First-principles data

Formula & Symmetry & System & Functional & Remark & Formation energy [eV per atom] & expt. \\
\hline
Sn5C4O & R-3m & - & r2SCAN+D3(BJ) & - & 0.75 & - \\
ZrS2O8 & C2/m & - & LDA & doubtful: it relaxed to a cell whose proportions differ from the given one's by over 8% & -2.19 & ZrS2O8 (Pnma): formation enthalpy = -2217.1 kJ/mol (298 K) \\
Cd2LuPt intermetallic & Cmcm & - & HSE06 & doubtful: it includes the strain energy of another functional's geometry & -0.71 & - \\
manganese molybdenum silicide Mn5MoSi2 & P-4m2 & - & PET-OMat-S (machine-learned potential) & - & -0.28 & - \\
Cd2CoPtN & P4/mmm & - & TM & - & 0.21 & - \\
Zr2I4BrCl & Pm & - & vdW-DF-C09 & doubtful: it includes the strain energy of another functional's geometry & -1.65 & - \\
W3CrC2N2 & P3m1 & - & PBEsol & - & -0.30 & - \\
In2Al2NPAs2 & Aem2 & - & HSE06 & doubtful: it includes the strain energy of another functional's geometry & -0.40 & - \\
Mn4C3O & Cmmm & - & optPBE-vdW & doubtful: it includes the strain energy of another functional's geometry & -0.23 & - \\
lead cadmium sulfide PbCd3S4 & Pm & - & LDA & doubtful: it includes the strain energy of another functional's geometry & -0.54 & - \\
LiZrCoSi & F-43m & - & r2SCAN-L & - & -0.54 & - \\
Cr3W6Re2 intermetallic & C2/m & - & OFR2 & doubtful: it includes the strain energy of another functional's geometry & 0.12 & - \\
C24H12F6 & P-1 & - & vdW-DF-C09 & doubtful: it includes the strain energy of another functional's geometry & -0.12 & - \\
Sc2CuInO5 & P3m1 & - & LAK & doubtful: it includes the strain energy of another functional's geometry & -2.53 & - \\
lanthanum nickel aluminum oxide La2NiAlO6 & R-3 & - & HSE06 & doubtful: it includes the strain energy of another functional's geometry & -2.83 & - \\
NiAg2Cu3Sn6 intermetallic & P3m1 & - & rSCAN & doubtful: it includes the strain energy of another functional's geometry & 0.01 & - \\
cesium indium chloride CsInCl3 & Pm-3m & - & r2SCAN & - & -1.67 & - \\
Hf2Rh3 intermetallic & I4/mmm & - & PET-OMat-S (machine-learned potential) & - & -0.81 & - \\
Y3Ag4Al2 & C2/m & - & r2SCAN+SOC & - & -0.39 & - \\
LiNbIrAl intermetallic & F-43m & - & optB86b-vdW & - & -0.65 & - \\
CuGeBi2 & I-42d & - & r2SCAN & - & 0.26 & - \\
CdMg2CaTe3Se & P1 & - & PBEsol & - & -0.93 & - \\
GaNbO4 & P1 & P1 order with 62% unlike pairs & optB88-vdW & doubtful: it includes the strain energy of another functional's geometry & -2.56 & - \\
HfFeHg4 intermetallic & F-43m & - & PBEsol & - & 0.49 & - \\